Simulation summary

m-hafnium oxide, Si_{Hf}-Nb_{Hf} complex, ground-state structure at each charge state q by HSE06 hybrid DFT (remark: the supercell may bias an open shell's anisotropy; not checked against measurements) -> formation energy relative to the unstrained crystal at -1.5% hydrostatic volume strain, defect charge 0 -30 meV, formation energy relative to the unstrained crystal at +1.5% hydrostatic volume strain, defect charge 0 29 meV, change in defect formation energy at -2% biaxial strain in the (001) plane for charge state 0 -320 meV, change in defect formation energy at +2% biaxial strain in the (001) plane for charge state 0 97 meV, strain-induced shift in formation energy for charge state q = 0, uniaxial stress along [100], ε = -1% 32 meV, strain-induced shift in formation energy for charge state q = 0, uniaxial stress along [100], ε = +1% -40 meV
wurtzite aluminum nitride (P63mc), Zr_{Al}-S_{N} complex, ground-state structure at each charge state q by HSE06 hybrid DFT (remark: not checked against measurements) -> formation energy change ΔE_form at the VBM for defect charge +1 and a -1.5% hydrostatic change in cell volume 429 meV, formation energy change ΔE_form at the VBM for defect charge +1 and a +1.5% hydrostatic change in cell volume -416 meV, change in defect formation energy at -2% biaxial strain in the (001) plane for charge state +1, with the Fermi level at the VBM 837 meV, change in defect formation energy at +2% biaxial strain in the (001) plane for charge state +1, with the Fermi level at the VBM -783 meV, change in defect formation energy at -1% strain under uniaxial stress along [100] for charge state +1, most favorable orientation, Fermi level at the VBM 118 meV, change in defect formation energy at +1% strain under uniaxial stress along [100] for charge state +1, most favorable orientation, Fermi level at the VBM -164 meV